First-principles data

We ran PBEsol on a Se_Ag center in chalcopyrite silver indium sulfide (1 out of 8) and found that its calculated HOMO-LUMO energy gap ΔE_HL is 0.000 eV.
We ran HSE06 on a Cd_Na center (site 1 of 2) in monoclinic Na3Mg2BiO6 (C2/m, No. 12) (1 out of 12) and found that its calculated HOMO-LUMO energy gap ΔE_HL is 0.000 eV.
When a Sn_Ta center in rhombohedral double perovskite Ba2BiTaO6 (1 out of 4) is calculated with r2SCAN, the calculated HOMO-LUMO energy gap ΔE_HL is 0.000 eV.
When a Sb_Bi⁰ center in cubic Y4Sb3Bi (Pm-3m, No. 221) (supercell size: 32 atoms) is calculated with B3LYP, the calculated HOMO-LUMO energy gap ΔE_HL is 0.000 eV.
When an As_S center (site 2 of 3) in triclinic Pt4S3Se4Te (P1, No. 1) (1 out of 6) is calculated with HSE06+D3(BJ), the calculated HOMO-LUMO energy gap ΔE_HL is 0.000 eV.
We ran HSE06 on an Au_Zn center in rhombohedral ZnPbF6 (R-3, No. 148) (1 out of 4) and found that its calculated HOMO-LUMO energy gap ΔE_HL is 1.658 eV, its net magnetic moment of the simulation cell (spin only) is 1 Bohr magnetons and its highest spin magnetic moment among all atomic sites is 0.740 Bohr magnetons.
We ran HSE06 on a Pt_Cu center in orthorhombic CuSiO3 (copper metasilicate) (Pmma, No. 51) (1 out of 6) (remark: not the ground state) and found that its calculated HOMO-LUMO energy gap ΔE_HL is 3.157 eV, its net magnetic moment of the simulation cell (spin only) is 5 Bohr magnetons and its highest spin magnetic moment among all atomic sites is 0.762 Bohr magnetons.
When a Si_N center (site 1 of 3) in trigonal InGa5N3As3 (P3m1, No. 156) (1 out of 12) is calculated with revPBE0, the calculated HOMO-LUMO energy gap ΔE_HL is 0.000 eV.